crystal  space group  method  remark  ω_max(Γ) [cm^-1]
Ga7P5Sb2  R3m  r2SCAN meta-GGA  without LO-TO splitting  380